When n-type conduction in BaGeF6 (space group R-3m) is calculated with r²SCAN with spin–orbit coupling, the Seebeck coefficient at 900 K and a carrier concentration of 1e+18 cm⁻³ is -573 uV/K, the Seebeck coefficient at 900 K and a carrier concentration of 1e+19 cm⁻³ is -376 uV/K, the Seebeck coefficient at 900 K and a carrier concentration of 1e+20 cm⁻³ is -188 uV/K and the Seebeck coefficient at 900 K and a carrier concentration of 1e+21 cm⁻³ is -55 uV/K.
We ran HSE06 with spin–orbit coupling on hole-type charge carriers in Na2S2O7 (space group P-1) (remark: The holes are so heavy that they may hop rather than move in bands, which the calculation assumes) and found that its Seebeck coefficient at 900 K and a carrier concentration of 1e+18 cm⁻³ is 806 uV/K, its Seebeck coefficient at 900 K and a carrier concentration of 1e+19 cm⁻³ is 607 uV/K, its Seebeck coefficient at 900 K and a carrier concentration of 1e+20 cm⁻³ is 409 uV/K and its Seebeck coefficient at 900 K and a carrier concentration of 1e+21 cm⁻³ is 209 uV/K.
We ran r²SCAN with spin–orbit coupling on n-type conduction in Zn3TeSe2 (space group Cc) and found that its Seebeck coefficient at 900 K and a carrier concentration of 1e+18 cm⁻³ is -375 uV/K, its Seebeck coefficient at 900 K and a carrier concentration of 1e+19 cm⁻³ is -190 uV/K and its Seebeck coefficient at 900 K and a carrier concentration of 1e+20 cm⁻³ is -69 uV/K.
When n-type conduction in LaAsO3 (space group P21/m) is calculated with HSE06 with spin–orbit coupling, the Seebeck coefficient at 900 K and a carrier concentration of 1e+18 cm⁻³ is -702 uV/K, the Seebeck coefficient at 900 K and a carrier concentration of 1e+19 cm⁻³ is -504 uV/K, the Seebeck coefficient at 900 K and a carrier concentration of 1e+20 cm⁻³ is -308 uV/K and the Seebeck coefficient at 900 K and a carrier concentration of 1e+21 cm⁻³ is -131 uV/K.
When hole-type charge carriers in bertrandite (Be4Si2O7(OH)2) is calculated with HSE06 with spin–orbit coupling, the Seebeck coefficient at 900 K and a carrier concentration of 1e+18 cm⁻³ is 833 uV/K, the Seebeck coefficient at 900 K and a carrier concentration of 1e+19 cm⁻³ is 635 uV/K, the Seebeck coefficient at 900 K and a carrier concentration of 1e+20 cm⁻³ is 437 uV/K and the Seebeck coefficient at 900 K and a carrier concentration of 1e+21 cm⁻³ is 240 uV/K.
When hole-type charge carriers in Ba5SeS4 (space group Immm) is calculated with r²SCAN with spin–orbit coupling, the Seebeck coefficient at 900 K and a carrier concentration of 1e+18 cm⁻³ is 769 uV/K, the Seebeck coefficient at 900 K and a carrier concentration of 1e+19 cm⁻³ is 571 uV/K, the Seebeck coefficient at 900 K and a carrier concentration of 1e+20 cm⁻³ is 374 uV/K and the Seebeck coefficient at 900 K and a carrier concentration of 1e+21 cm⁻³ is 187 uV/K.
When hole-type charge carriers in ZnIn2Te4 (space group P-42m) is calculated with r²SCAN with spin–orbit coupling (remark: The undoped crystal's own electrons and holes change the coefficient by 10 μV/K or more up to 10¹⁸ per cm³ at 900 K, and the second set's often at heavier doping and lower temperature too. Those values hang on the gap, and on giving electrons and holes the same relaxation time. r2SCAN usually makes a gap too narrow. HSE06 gives these bands a gap of 1.23 eV), the Seebeck coefficient at 900 K and a carrier concentration of 1e+18 cm⁻³ is 554 uV/K, the Seebeck coefficient at 900 K and a carrier concentration of 1e+19 cm⁻³ is 442 uV/K, the Seebeck coefficient at 900 K and a carrier concentration of 1e+20 cm⁻³ is 261 uV/K and the Seebeck coefficient at 900 K and a carrier concentration of 1e+21 cm⁻³ is 118 uV/K.
We ran HSE06 with spin–orbit coupling on hole-type charge carriers in cubic Zr3N4 and found that its Seebeck coefficient at 900 K and a carrier concentration of 1e+18 cm⁻³ is 695 uV/K, its Seebeck coefficient at 900 K and a carrier concentration of 1e+19 cm⁻³ is 497 uV/K, its Seebeck coefficient at 900 K and a carrier concentration of 1e+20 cm⁻³ is 304 uV/K and its Seebeck coefficient at 900 K and a carrier concentration of 1e+21 cm⁻³ is 133 uV/K.